Compound  Space group  Functional  ⟨q_Bader⟩(U) [e]  ⟨q_Bader⟩(S) [e]  ⟨q_Bader⟩(Cl) [e]
USCl9  P212121  r2SCAN+rVV10  2.50  1.00  -0.39